DFT results

Pb substituting for Sb in GaTi₃Zr₃Sb₂ [P-62m, #189] (1/6 substitution) was studied in r2SCAN+SOC (remark: doubtful: it includes the strain energy of another functional's geometry), where its substitutional energy equals 1.40 eV. CrSCl [P3m1, #156] was studied in HISS, where its largest local spin magnetic moment μ_spin equals 3.043 μB. Within HSE06 hybrid DFT, CrB₄(001) [Pnnm, #58] (5.7 Å slab) is found to have a DOS within ~0.2 eV of E_F of 0.370 states/eV per atom. Sn₂Al₃PdMg₃ [P-62m, #189] was studied in HSE06 hybrid DFT, where its DOS within ~0.4 eV of E_F equals 0.210 states/eV per atom and its maximum zone-centre vibrational frequency of the computational cell equals 302.1 cm-1. Sn₂ZnNi₄Y(11-20) [R-3m, #166] (4.2 Å slab) was studied in DFT-LDA (remark: doubtful: it includes the strain energy of another functional's geometry), where its E_surf equals 1.73 J/m². A neutral In vacancy (site 1 of 6) in In₆P₂AsSb₃ [Pmm2, #25] (24 atoms per supercell, pure elements as reference) was studied in r2SCAN meta-GGA, where its formation energy equals 4.36 eV. Within HISS, YNaSSe [R3m, #160] is found to have an electron effective mass of 0.50 m_0. Within r2SCAN meta-GGA, a neutral Cl vacancy (site 3 of 3) in AlInHg₂Cl₄ [Cm, #8] (simulation box of 32 atoms) is found to have an average displacement of first-nearest-neighbor atoms away from the defect site of -0.306 Å and a largest host-atom relaxation distance of 1.503 Å. Within r2SCAN meta-GGA, VTiSi₄ [C2/m, #12] is found to have an E_form of -0.40 eV per atom. Within HSE06 hybrid DFT, Ga₂PSb(11-20) [P3m1, #156] (4.1 Å slab) is found to have an ionisation energy of 5.77 eV. Ga₄TeSe₃ [P2₁/m, #11] was studied in r2SCAN+D3(BJ), where its theoretical largest energy gap near the Fermi level equals 1.236 eV and its theoretical energy gap between occupied and unoccupied states equals 1.236 eV. Within SevenNet-l3i5 (machine-learned potential), ScYN₂ [Pmmm, #47] is found to have an isotropic shear modulus μ (Hill approximation) of 117.0 GPa, an isotropic Young's modulus in the Voigt–Reuss–Hill (VRH) scheme of 285.6 GPa, a Voigt-Reuss-Hill Poisson ratio ν_VRH of 0.221, a longitudinal acoustic velocity (polycrystalline average) of 8.015 km/s, a polycrystalline transverse sound velocity of 4.798 km/s and a Debye temperature Θ_D from the average sound velocity of 668.4 K. Within SOGGA, CoMn₅ [Cmmm, #65] (remark: doubtful: the run may have ended in a false, metastable or unconverged electronic or spin state) is found to have a DOS within ~0.2 eV of E_F of 1.576 states/eV per atom and a largest local spin magnetic moment μ_spin of 0.000 μB. Within r2SCAN+SOC, a neutral S vacancy (site 3 of 3) in W₃NbS₃Se₅ [Pm, #6] (24 atoms per supercell, pure elements as reference) (remark: doubtful: it includes the strain energy of another functional's geometry) is found to have a formation energy of 3.54 eV. Nb₂B₃ [Cmcm, #63] was studied in HSE12s, where its DOS within ~0.2 eV of E_F equals 0.237 states/eV per atom. Within DFT-LDA, Pd substituting for Pt in PtBa₂LiO₆ [Fm-3m, #225] (1/4 substitution) (remark: doubtful: it includes the strain energy of another functional's geometry) is found to have a substitutional energy of 1.86 eV. A neutral Ga vacancy (6-fold site) in Ga₃Pd₂Y₂ [C2/m, #12] (28 atoms per supercell, pure elements as reference) was studied in DFT (PBEsol), where its formation energy equals 2.01 eV. Within DFT (PBEsol), a film, in (010) orientation, of Ru₂Si (thickness ≈ 8 Å, W substituted for the outermost Ru) is found to have an electron work function of 4.84 eV. ZnMgO₂(100) [P-4m2, #115] (8.1 Å slab) was studied in DFT-LDA (remark: doubtful: it includes the strain energy of another functional's geometry), where its E_surf equals 1.41 J/m². Cd substituting for Al (12-fold site) in Al₅RhCa [P4/mmm, #123] (1/20 substitution) was studied in r2SCAN+SOC (remark: doubtful: it includes the strain energy of another functional's geometry), where its substitutional energy equals 0.24 eV. Co₃Ru₂ [C2/m, #12] was studied in mBEEF (remark: doubtful: it includes the strain energy of another functional's geometry), where its E_form equals 0.13 eV per atom. Within DFT (PBEsol), AlWSe₄ [C2/m, #12] is found to have an isotropic shear modulus μ (Hill approximation) of 38.07 GPa, an isotropic Young's modulus in the Voigt–Reuss–Hill (VRH) scheme of 95.43 GPa, a Voigt-Reuss-Hill Poisson ratio ν_VRH of 0.253, a longitudinal acoustic velocity (polycrystalline average) of 4.047 km/s, a polycrystalline transverse sound velocity of 2.326 km/s and a Debye temperature Θ_D from the average sound velocity of 280.1 K. The (110) surface of TiPtAu [I4mm] (11.8 Å film) was studied in PET-MAD-S 1.6 (machine-learned potential), where its E_surf equals 1.48 J/m². Cl substituting for O (site 1 of 2) in NbScMg₂O₆ [R3, #146] (1/24 substitution) was studied in AM05, where its cell spin magnetic moment equals 0.999 μB and its largest local spin magnetic moment μ_spin equals 0.681 μB.